When a thin (10-10)-oriented layer of MgLaPd₂Ge₂ (~8 Å thick, indexed on the ordered crystal's axes, outermost Pd replaced by Ag) is calculated with DFT (r2SCAN), the work function is 4.36 eV. We ran hybrid DFT (HSE06) on a (110)-oriented surface of Ba₃Pd₂Zn₄ (space group C2/m) (8.3 Å slab) and found that its work function is 2.73 eV. We ran DFT (PBEsol) on the (001) surface of ZrMoSi (space group Pnma) (12.3 Å film) and found that its work function is 4.18 eV. We ran hybrid DFT (HSE06) on a 2D form of 1T-CoSe₂ (1 layer thick) and found that its work function is 6.25 eV. When the (100) surface of WMo10 (space group C2/m) (14.3 Å film) is calculated with hybrid DFT (HSE06), the work function is 4.32 eV. We ran r2SCAN+rVV10 on a (110)-oriented surface of RuPtNi₂Al₄ (space group P4mm) (4.2 Å slab) and found that its work function is 4.95 eV. We ran MS-PBEl on the (101) surface of SnTe3 (space group P4/nmm) (8.3 Å film) and found that its work function is 4.50 eV. We ran DFT (LDA) on the (10-11) surface of Ni3Sn2 (space group R-3m) (4.4 Å film) and found that its work function is 4.68 eV. We ran DFT (PBEsol) on a (100)-oriented surface of Zr₂TaGe₂ (space group P4/mbm) (3.5 Å slab) and found that its work function is 4.00 eV. We ran DFT (PBEsol) on a thin (100)-oriented layer of CaZn₂Al₂ (thickness ≈ 8 Å, Ge substituted for the outermost Al) and found that its work function is 3.96 eV. We ran DFT (PBEsol) on a (110)-oriented surface of Y₅Ag (space group P4/mmm) (10.0 Å slab) and found that its work function is 2.94 eV. When the (11-20) surface of Sc4Ru2ZnGa (space group R-3m) (11.4 Å film) is calculated with DFT (PBEsol), the work function is 3.79 eV. When a (10-10)-oriented surface of Ti₃MoAl₂ (space group P-3m1) (11.6 Å slab) is calculated with DFT (LDA), the work function is 4.03 eV. We ran r2SCAN+rVV10 on a (110)-oriented surface of ReGaSi (space group P4/nmm) (9.0 Å slab) and found that its work function is 4.47 eV. We ran N12 on a (001)-oriented surface of CoCrP₂ (space group P2₁/m) (11.6 Å slab) and found that its work function is 5.02 eV. When a (100)-oriented surface of La₂Sc₂Ge₂N (space group I4/mmm) (8.7 Å slab) is calculated with DFT (r2SCAN), the work function is 2.87 eV.